Calculated properties

We ran r2SCAN with HSE06 band edges on Sb_Si in FeSi2 (iron silicide) in Cmce (site 16g at 0.13 0.23 0.45) (remark: further charges may be stable) and found that its (+1/0) thermodynamic transition level above the valence band edge is 1.36 eV and its donor ionization energy (+1/0) is 0.24 eV.
We ran r2SCAN with HSE06 band edges on Vac_Zn in Y2ZnO4 (yttrium zinc oxide) in C2/m and found that its free-to-bound emission linewidth at 300 K (electron capture in charge state -1) is 0.65 eV.
We ran DFT-r2SCAN on a (101)-oriented surface of Zn2GeAs4 in Pnma (terminated by Zn2As over As, from the bulk band edges) and found that its IP is 4.61 eV.
When FeH10C8O12 in P-1 is calculated with r2SCAN+U+rVV10, the magnetic polarization J is 0.17 T.
We ran r2SCAN with HSE06 band edges on Ag vacancy in Ag2ZnGeSe4 in I-4 (site 2c at 0 0.5 0.25, in the growth that favours it most) and found that its E_form (EF at midgap) is 0.19 eV.
We ran r2SCAN+rVV10 with HSE06 band edges on N_S in BaPdS2 (barium palladium sulfide) in Cmcm (remark: further charges may be stable) and found that its (+1/0) thermodynamic transition level above the valence band edge is 0.32 eV and its donor ionization energy (+1/0) is 0.87 eV.
When a (100)-oriented surface of Na2AgAs (sodium silver arsenide) in Cmcm (terminated by Na over AgAs) is calculated with DFT-r2SCAN, the surface energy σ is 0.40 J/m².
When Vac_Mg in Mg2ZnSe2S in Cmc2_1 is calculated with DFT-HSE06, the (+2/0) thermodynamic transition level above the valence band edge is 1.03 eV, the (+2/0) thermodynamic transition level below the conduction band edge is 2.51 eV, the acceptor ionization energy (0/-1) is 1.21 eV, the (0/-1) thermodynamic transition level below the conduction band edge is 2.32 eV, the (-1/-2) thermodynamic transition level above the valence band edge is 1.48 eV and the (-1/-2) thermodynamic transition level below the conduction band edge is 2.05 eV.
When a (010)-oriented surface of intermetallic Sc8Ru2Ga in Imm2 (terminated by half a plane of Sc2Ga over Sc) is calculated with DFT-r2SCAN, the surface energy σ is 1.49 J/m².
We ran r2SCAN with HSE06 band edges on Lu_i in LSO (Lu2SiO5) and found that its number of unpaired electrons in the +3 charge state is 0.00, its number of unpaired electrons in the +2 charge state is 1, its number of unpaired electrons in the 0 charge state is 1 and its number of unpaired electrons in the -1 charge state is 2.
We ran DFT-r2SCAN on a (20-1)-oriented surface of Y2PdSi2 (yttrium palladium silicide) in C2/m (terminated by Y over Si, Y and Si) and found that its mean of the two principal surface stresses (tension positive) is 0.4 N/m.
When a (100)-oriented surface of Zn3BeS4 (zinc beryllium sulfide) in P-43m (terminated by half a plane of Zn over 2 S, from the bulk band edges) is calculated with DFT-HSE06, the electron affinity is 2.17 eV.
We ran DFT-r2SCAN on a (010)-oriented surface of LaSiP3 in P2_1/c (terminated by P over La) and found that its mean of the two principal surface stresses (tension positive) is 0.3 N/m.
When the (10-10) surface of Mg4CdS5 in P3m1 (ending in Mg3Cd2S5 over Mg5S5, from the bulk band edges) is calculated with DFT-HSE06, the electron affinity is 3.42 eV.
We ran r2SCAN+U on a random alloy of Sr2V0.25Ir0.75O4 in I4/mmm and found that its energy of mixing is -20.2 meV atom⁻¹, its interaction parameter Ω is -0.754 eV per shared site, its D_calc is 6.89 g cm⁻³ and its unit-cell volume increase over the Vegard value is -0.5 %.
We ran DFT-r2SCAN on the (100) surface of Fe2CoGa in F-43m (ending in half a plane of FeCo over FeGa) and found that its averaged surface energy E_surf is 2.26 J/m² and its mean direction-averaged surface stress (tensile positive) is 1.0 N/m.
We ran DFT-HSE06 on a (10-10)-oriented surface of Nd2TeS2 in P-3m1 (terminated by half a plane of Te over NdS, from the bulk band edges) (remark: 4f levels left out) and found that its IP is 5.86 eV.
When Li_i in V2O5 (vanadium oxide) in C2/m is calculated with DFT-HSE06 (remark: further charges may be stable), the (+1/0) thermodynamic transition level above the valence band edge is 2.53 eV and the donor ionization energy (+1/0) is 0.61 eV.
When a (010)-oriented surface of βII-Li2MnSiO4 (terminated by Li2O2 over MnSiO) is calculated with r2SCAN+U, the occupied surface-state level above the bulk VBM is 0.27 eV and the mean of the two principal surface stresses (tension positive) is -0.2 N/m.
We ran r2SCAN with HSE06 band edges on substitutional vanadium on the Cu site in 3R-CuInO2 (remark: further charges may be stable) and found that its free-to-bound emission linewidth at 300 K (electron capture in charge state +2) is 0.36 eV.
We ran DFT-r2SCAN on a dilute Cu solute in AlB2-type ScB2 in P6/mmm (remark: it replaces Sc) and found that its solution energy at the solubility limit is 1.05 eV and its misfit volume ΔV is -4.7 Å³ per solute atom.
When the (011) surface of CrSn2 in Fddd (ending in Sn over Cr) is calculated with DFT-r2SCAN, the mean of the two principal surface stresses (tension positive) is 0.9 N/m.
We ran r2SCAN+rVV10 on a (010)-oriented surface of C3H6MnN4O4 in Pca2_1 (terminated by N over N and N) and found that its surface energy σ is 0.48 J/m².
We ran r2SCAN with HSE06 band edges on F_O in tetragonal BaTiO3 in P4mm (site 1b at 0.5 0.5 0.04, in the growth that favours it most) (remark: further charges may be stable; By its imaginary polar vibration the perfect crystal would distort at 0 K, and these numbers are for the undistorted form) and found that its formation energy in the 0 charge state with the Fermi level at the valence band maximum is 0.17 eV.